{"formula": "Co2Sn3", "sg": "P-4c2", "xc": "DFT-PBEsol", "remark": "doubtful", "magnetic moment [μB per atom]": 0.20}